DFT results

DFT-PBEsol predicts that FScSe (P4/nmm, No. 129) has a heat of formation of -2.63 eV per atom.
DFT-PBEsol predicts that YGa3N4 (I-42m) has a heat of formation of -0.72 eV per atom.
hybrid DFT (HSE06) gives CdMg2Se4Te2Zn3 (Cm, No. 8) a heat of formation of -0.87 eV per atom.
DFT (r2SCAN) gives CdMgS4Zn2 (I-4, No. 82) a heat of formation of -1.11 eV per atom.